[r2SCAN+rVV10] rubidium silver bismuth chloride (I4/m): calculated E_gap = 2.48 eV
[hybrid DFT (HSE06)] CaAgP (P2₁/m): calculated E_gap = 0.58 eV
[DFT (r2SCAN)] LaWGe₃ (P6₃/mmc): calculated E_gap = 0.00 eV
[hybrid DFT (HSE06)] HgHfSe₂ (R3m): calculated E_gap = 0.77 eV
[hybrid DFT (HSE06)] Cu2CoTe3 (C2/m): calculated E_gap = 0.00 eV
[GW (G0W0@HSE06)] Bi₂Cu₂O₂TeS (P4mm): calculated E_gap = 0.73 eV
[hybrid DFT (HSE06)] Ba2CoGe2O7 (P-421m): calculated E_gap = 3.71 eV
[hybrid DFT (HSE06)] CuAuSe₂ (C2/m): calculated E_gap = 0.00 eV